First-principles data

Y₃Sc₂ in R-3m, (11-20) facet, 6.8 Å thick film | HSEsol | electron work function 3.17 eV
Ag3Al, (11-20) film, about 9 Å thick, with Au for the outermost Ag | r2SCAN meta-GGA | electron work function 4.79 eV
IrCuZnGa in I-4m2, (100) facet, 9.5 Å thick film | HSE12 | electron work function 4.46 eV
PtAu₃, (110) slab, ~8 Å slab cut parallel to {100} of the cubic parent structure, with Ag occupying the outermost Au sites | HSE06 hybrid DFT | electron work function 4.42 eV
ZrNi₄P₂ in P4₂/mnm, (001) facet, 7.1 Å thick film | HSE06 hybrid DFT | electron work function 4.57 eV
RuIrCu, (101) slab, t ≈ 10 Å, outermost Cu atoms replaced with Ni | HISS | electron work function 4.75 eV
Nb₄InB₂P in P-6m2, (11-20) facet, 4.9 Å thick film | SG4 | electron work function 3.97 eV
TiCoAl in P63/mmc, (10-10) surface, 3.6 Å film | vdW-DF2 | electron work function 2.70 eV
MoNi₂Zn in P4/mmm, (110) facet, 7.4 Å thick film | HSE06 hybrid DFT | electron work function 4.33 eV
Sc₂Ti₂Sn₂N in I4/mmm, (001) facet, 14.7 Å thick film | DFT (PBEsol) | electron work function 3.63 eV
VSn₄Se₁₀ in C2/m, 2D slab, 1L nanosheet | HSE06+D3(BJ) (remark: doubtful: this k-mesh is coarse for a metal) | electron work function 6.35 eV
NaPoSe₂ in I4₁/amd, (101) facet, 5.3 Å thick film | DFT (PBEsol) | electron work function 4.31 eV
ε-Au₃In, (001) facet, 5.1 Å thick film | r2SCAN meta-GGA | electron work function 4.68 eV
Hf5MoRu4 in P4/mmm, (101) surface, 12.6 Å film | HSE06 hybrid DFT | electron work function 3.59 eV
SrCaPdGa in Amm2, (110) facet, 10.7 Å thick film | r2SCAN meta-GGA | electron work function 3.04 eV
CoNi₂Al₂ in I4/mmm, (001) facet, 21.5 Å thick film | mBEEF | electron work function 4.68 eV